compound & symmetry & method & N(E) within ~0.2 eV of EF [states/eV per atom] \\
\hline
TiWNi2Si4 & P2/m & LAK & 0.414 \\